Simulation summary

| crystal | system | theory | remark | total-energy change from initial to final state [eV] |
|---|---|---|---|---|
| O vacancy near the interface of amorphous SiO2 on rutile SnO2(101) | 1.9 Å into the rutile SnO2 from interface 1, total charge +1, reaction: H in the O vacancy → the vacancy + H on a nearby anion | r2SCAN | one path at one site in one model; not checked against measurements | -0.24 |
| a regular O atom near the interface of HfO2 on Si(001) | 0.1 Å into the amorphous HfO2 from interface 2, the lower (001) face of Si against HfO2, total charge +1, reaction: H in a bond of the channel → H on the interface's O | r2SCAN | one path at one site in one model; an end point may not be fully relaxed; the path dips below its end; not checked against measurements | 0.52 |
| near-interface Si dangling bond with three Si back-bonds at SiO2/Si(001) in model 3 | 0.8 Å into the Si from interface 2, total charge 0, reaction: Si• + H2O → Si-OH + H | r2SCAN | one path at one site in one model; the bonds that change differ from those named; the released atom ends up bonded, not free; an end point may not be fully relaxed; the path dips below its end; the reactants have a lower arrangement; the products have a lower arrangement; not checked against measurements | 0.04 |
| Si dangling bond bonded to two Si atoms and one Ge atom near the SiO2/strained Si0.5Ge0.5(001) interface, Si0.5Ge0.5 at the in-plane lattice constant of Si | 0.8 Å into the Si0.5Ge0.5 from interface 2, total charge 0, reaction: Si• + HCl → Si-Cl + H | HSE06 | one path at one site in one model; the released atom ends up bonded, not free; not checked against measurements | -0.94 |